Calculated properties

Crystal; Symmetry; Method; Result
Ca4In3Ge; Pmm2; r2SCAN; "Vzz at the Ge nucleus -6.12 ×10²¹ V/m²; quadrupole asymmetry parameter for germanium 0.96; magnitude of CQ(Ge) 29.0 MHz; highest nuclear quadrupole resonance frequency of germanium 4.45 MHz"
Ti6Rh5Ge; Immm; r2SCAN; "Vzz at the Ge nucleus -6.68 ×10²¹ V/m²; quadrupole asymmetry parameter for germanium 0.08; magnitude of CQ(Ge) 31.7 MHz; highest nuclear quadrupole resonance frequency of germanium 5.28 MHz"
NiFeTe2; P-4m2; r²SCAN+rVV10; "Vzz at the Te nucleus 19.1 ×10²¹ V/m²; quadrupole asymmetry parameter for tellurium 0.27"
ZrMnB4; Pbam; r2SCAN; "Vzz at the Zr nucleus -2.98 ×10²¹ V/m²; quadrupole asymmetry parameter for zirconium 0.07; magnitude of CQ(Zr) 12.7 MHz; highest nuclear quadrupole resonance frequency of zirconium 3.80 MHz; Vzz at the Mn nucleus -3.58 ×10²¹ V/m²; quadrupole asymmetry parameter for manganese 0.43"
Eu2NbVO6; P21/c; r²SCAN+U; "Vzz at the Eu nucleus -9.15 ×10²¹ V/m²; quadrupole asymmetry parameter for europium 0.33; magnitude of CQ(Eu) 200 MHz; highest nuclear quadrupole resonance frequency of europium 58.7 MHz; Vzz at the Nb nucleus -1.63 ×10²¹ V/m²; quadrupole asymmetry parameter for niobium 0.28"
SrLa2Se4; I-42d; r²SCAN+rVV10; "Vzz at the Sr nucleus 2.37 ×10²¹ V/m²; quadrupole asymmetry parameter for strontium 0.00; magnitude of CQ(Sr) 17.5 MHz; highest nuclear quadrupole resonance frequency of strontium 2.91 MHz; Vzz at the La nucleus 6.24 ×10²¹ V/m²; quadrupole asymmetry parameter for lanthanum 0.52"
CoRhAs6; C2/m; r2SCAN; "Vzz at the Co nucleus -2.31 ×10²¹ V/m²; quadrupole asymmetry parameter for cobalt 0.42; magnitude of CQ(Co) 23.5 MHz; highest nuclear quadrupole resonance frequency of cobalt 4.94 MHz; Vzz at the Rh nucleus -2.43 ×10²¹ V/m²; quadrupole asymmetry parameter for rhodium 0.47"
Sc2ZrTiO; P4/mmm; r2SCAN; "Vzz at the O nucleus 1.88 ×10²¹ V/m²; quadrupole asymmetry parameter for oxygen 0.00; magnitude of CQ(O) 1.16 MHz; highest nuclear quadrupole resonance frequency of oxygen 0.349 MHz"
K2Np3O8(SeO3)2; P-1; r²SCAN+U; "Vzz at the K nucleus 0.55 ×10²¹ V/m²; quadrupole asymmetry parameter for potassium 0.73; magnitude of CQ(K) 0.795 MHz; highest nuclear quadrupole resonance frequency of potassium 0.431 MHz; Vzz at the Se nucleus -35.3 ×10²¹ V/m²; quadrupole asymmetry parameter for selenium 0.11"
Mg4IrCu; I422; r2SCAN; "Vzz at the Mg nucleus -3.35 ×10²¹ V/m²; quadrupole asymmetry parameter for magnesium 0.31; magnitude of CQ(Mg) 16.1 MHz; highest nuclear quadrupole resonance frequency of magnesium 4.74 MHz; Vzz at the Cu nucleus -11.1 ×10²¹ V/m²; quadrupole asymmetry parameter for copper 0.00"
NaCdAsO4; Pnma; r2SCAN; "Vzz at the Na nucleus 1.08 ×10²¹ V/m²; quadrupole asymmetry parameter for sodium 0.48; magnitude of CQ(Na) 2.71 MHz; highest nuclear quadrupole resonance frequency of sodium 1.40 MHz; Vzz at the Cd nucleus 6.95 ×10²¹ V/m²; quadrupole asymmetry parameter for cadmium 0.10"
olivine lithium cobalt phosphate; -; r²SCAN+U; "Vzz at the Li nucleus -0.082 ×10²¹ V/m²; quadrupole asymmetry parameter for lithium 0.36; magnitude of CQ(Li) 0.079 MHz; highest nuclear quadrupole resonance frequency of lithium 0.040 MHz; Vzz at the Co nucleus 10.2 ×10²¹ V/m²; quadrupole asymmetry parameter for cobalt 0.47"
Cs2LiCrS4; Fddd; r²SCAN+rVV10; "Vzz at the Cs nucleus -8.19 ×10²¹ V/m²; quadrupole asymmetry parameter for cesium 0.94; magnitude of CQ(Cs) 0.679 MHz; highest nuclear quadrupole resonance frequency of cesium 0.132 MHz; Vzz at the Li nucleus -0.04 ×10²¹ V/m²; quadrupole asymmetry parameter for lithium 0.39"
BaSrAg2O4; I4/mmm; r2SCAN; "Vzz at the Ag nucleus 11.3 ×10²¹ V/m²; quadrupole asymmetry parameter for silver 0.00; Vzz at the Ba nucleus -5.28 ×10²¹ V/m²; quadrupole asymmetry parameter for barium 0.00; magnitude of CQ(Ba) 30.1 MHz; highest nuclear quadrupole resonance frequency of barium 15.1 MHz"
CsAuUS3; Cmcm; r²SCAN+rVV10; "Vzz at the Cs nucleus 8.14 ×10²¹ V/m²; quadrupole asymmetry parameter for cesium 0.45; magnitude of CQ(Cs) 0.675 MHz; highest nuclear quadrupole resonance frequency of cesium 0.142 MHz"
NiRh5; Pmmm; r2SCAN; "Vzz at the Ni nucleus -1.96 ×10²¹ V/m²; quadrupole asymmetry parameter for nickel 0.68; magnitude of CQ(Ni) 7.69 MHz; highest nuclear quadrupole resonance frequency of nickel 4.13 MHz"
Na2CrSb2S6; C2/m; r2SCAN; "Vzz at the Na nucleus -0.40 ×10²¹ V/m²; quadrupole asymmetry parameter for sodium 0.53; magnitude of CQ(Na) 1.01 MHz; highest nuclear quadrupole resonance frequency of sodium 0.531 MHz; Vzz at the Cr nucleus -2.14 ×10²¹ V/m²; quadrupole asymmetry parameter for chromium 0.36"
RbKIn2Cl4; P2/m; r²SCAN+rVV10; "Vzz at the Rb nucleus -0.55 ×10²¹ V/m²; quadrupole asymmetry parameter for rubidium 0.75; magnitude of CQ(Rb) 1.79 MHz; highest nuclear quadrupole resonance frequency of rubidium 0.974 MHz; Vzz at the K nucleus 0.24 ×10²¹ V/m²; quadrupole asymmetry parameter for potassium 0.62"
LaPt7Sb2P2; I4/mmm; r2SCAN; "Vzz at the La nucleus -11.2 ×10²¹ V/m²; quadrupole asymmetry parameter for lanthanum 0.00; magnitude of CQ(La) 55.6 MHz; highest nuclear quadrupole resonance frequency of lanthanum 11.9 MHz; Vzz at the Sb nucleus -18.0 ×10²¹ V/m²; quadrupole asymmetry parameter for antimony 0.00"
Ca2CuP; Amm2; r2SCAN; "Vzz at the Cu nucleus 8.80 ×10²¹ V/m²; quadrupole asymmetry parameter for copper 0.06; magnitude of CQ(Cu) 46.8 MHz; highest nuclear quadrupole resonance frequency of copper 23.4 MHz; Vzz at the P nucleus -2.72 ×10²¹ V/m²; quadrupole asymmetry parameter for phosphorus 0.20"
La3RhCu; P21/c; r2SCAN; "Vzz at the Rh nucleus -8.32 ×10²¹ V/m²; quadrupole asymmetry parameter for rhodium 0.99; Vzz at the Cu nucleus -4.34 ×10²¹ V/m²; quadrupole asymmetry parameter for copper 0.80; magnitude of CQ(Cu) 23.1 MHz; highest nuclear quadrupole resonance frequency of copper 12.7 MHz"
Rb3AlCl6; P21/c; r²SCAN+rVV10; "Vzz at the Al nucleus 0.25 ×10²¹ V/m²; quadrupole asymmetry parameter for aluminum 0.58; magnitude of CQ(Al) 0.890 MHz; highest nuclear quadrupole resonance frequency of aluminum 0.252 MHz"
C12H20Ge2O2; P21/c; r²SCAN+rVV10; "Vzz at the Ge nucleus 6.05 ×10²¹ V/m²; quadrupole asymmetry parameter for germanium 0.02; magnitude of CQ(Ge) 28.7 MHz; highest nuclear quadrupole resonance frequency of germanium 4.78 MHz; Vzz at the O nucleus -19.5 ×10²¹ V/m²; quadrupole asymmetry parameter for oxygen 0.40"
CeSbN; P4/nmm; r2SCAN; "Vzz at the Sb nucleus -32.4 ×10²¹ V/m²; quadrupole asymmetry parameter for antimony 0.00; magnitude of CQ(Sb) 425 MHz; highest nuclear quadrupole resonance frequency of antimony 127 MHz; Vzz at the N nucleus 0.64 ×10²¹ V/m²; quadrupole asymmetry parameter for nitrogen 0.00"